DFT results

formula	case	method	remark	¹⁷O quadrupolar coupling constant C_Q [MHz]
amorphous In-Zn mixed oxide with a molar In-to-Zn ratio of 1:1	O atom (bonded to 3 In and 1 Zn at 2.10 to 2.24 Å), defect-free, quenched sample 6	HSE06 on r2SCAN geometries	such values missed their lab check; a learned potential made the glass	2.81
amorphous In-Ga mixed oxide with a molar In-to-Ga ratio of 1:2	O atom (bonded to 2 In and 1 Ga; 3.91 Å from the defect) at interstitial H (charge +1; as a hydroxyl; nearest metals Ga at 2.2 Å, Ga at 2.4 Å, Ga at 2.5 Å, In at 2.9 Å and Ga at 3.3 Å)	HSE06 on r2SCAN geometries	such values missed their lab check; a learned potential made the glass	4.21